First-principles data

According to SG4, Sc₂Nb₂Fe₂SiGe₃ (Cm, No. 8) (+0.75% biaxial strain in the (100) plane) has a DOS within ~0.2 eV of EF of 0.716 states/eV per atom.